Computed values

With WC, we obtain for an In_Tl center in Pt2Tl2O7 pyrochlore (1 out of 8) (remark: doubtful: it includes the strain energy of another functional's geometry) an energy of substitution of -2.09 eV.
With EAM (force field), we obtain for the (11-20) surface plane of Al3AgTi2 (space group P3m1) (5.8 Å thick) a surface formation energy of 1.20 J m-2.
With rVV10, we obtain for a Cl_S center (site 2 of 3) in Mn2TiS6 (space group P-3m1) (1 out of 24) an energy of substitution of -0.46 eV.
Calculations on GaAl3In3P2As5 (space group Cm) with HSE06 hybrid DFT yield a calculated E_gap of 1.72 eV.
Calculations on Pd3Se4 (space group C2/m) with HSE06 hybrid DFT (remark: doubtful: it includes the strain energy of another functional's geometry) yield a formation energy from the elements of -0.32 eV atom⁻¹.
With PET-OMAD-S (machine-learned potential), we obtain for ScLiTe2 (space group Pnnm) a cell volume per atom of 24.7 A^3/atom.
With DFT (PBEsol), we obtain for the (100) surface plane of BiPdCa (space group Pnma) (3.7 Å thick) a DOS near E_F (about ±0.2 eV) of 0.644 states/eV per atom.
Calculations on a neutral v_Cu center in Cu2Pd5Hf (space group C2/m) (supercell size: 32 atoms) with DFT (PBEsol) yield a DOS near E_F (about ±0.4 eV) of 0.345 states/eV per atom.
Calculations on the (100) surface plane of Mg5STe4 (space group I-4m2) (9.0 Å thick) with optB86b-vdW (remark: doubtful: it includes the strain energy of another functional's geometry) yield a surface formation energy of 0.48 J m-2.
With DFT (PBEsol), we obtain for a neutral Va_V center in NiVP (space group P-62m) (27-site supercell, all Δμ = 0 relative to the elemental phases) a formation enthalpy of 1.36 eV.
Calculations on a neutral v_Zr center (site 1 of 2) in Zr3HfN4 (space group P-6m2) (supercell size: 32 atoms) with rev-vdW-DF2 yield a DOS near E_F (about ±0.4 eV) of 0.273 states/eV per atom.
With r2SCAN meta-GGA, we obtain for a neutral H_i center in NiRu2B2 (space group P4/mbm) (40-site supercell, all Δμ = 0 relative to the elemental phases) a formation enthalpy of 0.59 eV.
With rMS-RPBEl, we obtain for a neutral v_Si center (site 2 of 7) in SnSi7C2 (space group Cm) (30-site supercell, all Δμ = 0 relative to the elemental phases) (remark: doubtful: it includes the strain energy of another functional's geometry) a formation enthalpy of 2.27 eV.
With rMS-RPBEl, we obtain for an In_Mo center (site 2 of 2) in Mo3TaSe6Te2 (space group P-6m2) (doped with 16.7% indium) a DOS near E_F (about ±0.4 eV) of 0.341 states/eV per atom.
Calculations on Al4Cu2Ag (space group R-3m) with EAM (force field) yield a C44 of 31.16 GPa, a ν_H of 0.343, a polycrystalline longitudinal sound velocity of 5.128 km s⁻¹, a speed of sound (shear waves, polycrystal) of 2.505 km s⁻¹ and a θ_D from elastic constants of 335.9 K.
With DFT-LDA, we obtain for Ba2Cu3O5 (space group Immm) a DOS near E_F (about ±0.2 eV) of 0.317 states/eV per atom.
Calculations on a Fe_Si center in chalcopyrite ZnSiAs2 (1 out of 8) with CAM-B3LYP yield a net spin magnetisation per cell of 4 μ_B and a maximum local spin moment of 3.650 μ_B.
Calculations on AlZnZr2 (space group Amm2) with HSE12s yield a DOS near E_F (about ±0.2 eV) of 0.687 states/eV per atom and a Fermi-surface average of v_F of 4.439 10⁵ m/s.
With vdW-DF3-opt1, we obtain for the (001) surface plane of NiNb2Ge2 (space group C2/m) (8.2 Å thick) a DOS near E_F (about ±0.2 eV) of 0.571 states/eV per atom.
Calculations on the (100) surface plane of Tl5LaS4 (space group C2/m) (16.6 Å thick) with DFT (PBEsol) yield an E_vac − E_CBM of 3.77 eV.
With HISS, we obtain for the (10-11) surface plane of Ga4Mn3 (space group R-3m) (10.6 Å thick) a net magnetic moment μ of 1.71 μB/atom.
Calculations on the (100) surface of Zr2AuGe2 (space group P4/mbm) (10.2 Å film) with HISS (remark: doubtful: it includes the strain energy of another functional's geometry) yield a surface formation energy of 1.75 J m-2.
Calculations on Co3Ni4Al7 (space group P4mm) with r2SCAN meta-GGA yield a formation energy from the elements of -0.63 eV atom⁻¹.
Calculations on Al2GaAuLa (space group Imm2) with HSE06 hybrid DFT (remark: doubtful: it includes the strain energy of another functional's geometry) yield a formation energy from the elements of -0.73 eV atom⁻¹.